reaction Co(iPr-amd)2* → Co(iPr-amd)* + iPr-amd* on Si-terminated CoSi2(111) precovered with 6.1 Co per nm², 1.49 nm² cell, iPr-amd: N,N'-diisopropylacetamidinate
functional: RPBE//rev-vdW-DF2
remark: the program warned about an electronic state; DFT didn't follow the whole path; may be bound too weakly, as this method favours another spin; the reactant is unbound in this method, so this means little
barrier height from the adsorbed reactant to the transition state: 0.23 eV

dissociation of Zn(C2H5)2* into Zn(C2H5)* and C2H5* on the Mo(110) surface precovered with C2H5 at 3.6 nm⁻², 1.12 nm² of surface per periodic cell
functional: optB88-vdW//rev-vdW-DF2
remark: the same calculation in rev-vdW-DF2 missed its lab check on clean surfaces' barriers; the layer rearranges into a higher form than its reference, and a lower one may exist; an adsorbed state may be short-lived
barrier height from the adsorbed reactant to the transition state: 0.00 eV

dissociation of adsorbed SiH4 into adsorbed SiH3 and H on Br-covered, Si-terminated tetragonal WSi2(112) (6.4 Br nm⁻²), 1.24 nm² of surface per periodic cell
functional: rev-vdW-DF2
remark: this method missed its lab check on clean surfaces' barriers; the surface itself rearranges; the layer has a lower arrangement that the search missed
barrier height from the adsorbed reactant to the transition state: 0.81 eV

reaction TiCpCl3* → Ti(cyclo[CCHCHCHCH])Cl3* + H* on Si-terminated C54-TiSi2(111) precovered with 3.7 N(CH3)2 per nm², 1.36 nm² of surface per periodic cell
functional: optB88-vdW//rev-vdW-DF2
remark: the same calculation in rev-vdW-DF2 missed its lab check on clean surfaces' barriers; the layer rearranges into a higher form than its reference, and a lower one may exist
barrier height from the adsorbed reactant to the transition state: 2.02 eV
energy of the activated complex relative to the reactant in the gas phase: 1.17 eV
change in transition-state energy from the clean surface, with both energies relative to the gas: 0.84 eV

the reaction HCOOH* → CHOH* + O* on Ru(0001) precovered with 4.9 C2H5 per nm², 1.02 nm² cell
functional: optB88-vdW//rev-vdW-DF2
remark: the same calculation in rev-vdW-DF2 missed its lab check on clean surfaces' barriers; the layer has a lower arrangement that the search missed; the barrier may be too high, as the path starts above the reactants' lowest state; the search may have missed a lower arrangement of the layer
barrier height from the adsorbed reactant to the transition state: 1.09 eV
energy of the activated complex relative to the reactant in the gas phase: 0.35 eV
change in transition-state energy from the clean surface, with both energies relative to the gas: 0.59 eV

hfac (hexafluoroacetylacetonate) H-loss step Rh(hfac)(CO)2* → Rh(CF3C(O)CC(CF3)O)(CO)2* + H* on Rh(211) precovered with 5.6 CH3 per nm², 1.78 nm² cell, hfac: hexafluoroacetylacetonate
functional: r²SCAN+rVV10//rev-vdW-DF2
remark: the same calculation in rev-vdW-DF2 missed its lab check on clean surfaces' barriers; the slab's lower magnetic state isn't used
barrier height from the adsorbed reactant to the transition state: 0.88 eV
energy of the activated complex relative to the reactant in the gas phase: -1.78 eV
change in transition-state energy from the clean surface, with both energies relative to the gas: 1.63 eV

elementary step HCOOH* → HCO* + OH* over Ir(211) in the presence of 9.1 preadsorbed CO species per nm², 1.09 nm² of surface per periodic cell
functional: RPBE//rev-vdW-DF2
remark: the reactant is unbound in this method, so this means little
barrier height from the adsorbed reactant to the transition state: 1.53 eV

Ta(CH3)(ads) → Ta(CH2)(ads) + H(ads) on ε-TaN(10-11) (N termination)
functional: optB88-vdW//rev-vdW-DF2
remark: the same calculation in rev-vdW-DF2 missed its lab check
barrier height from the adsorbed reactant to the transition state: 0.46 eV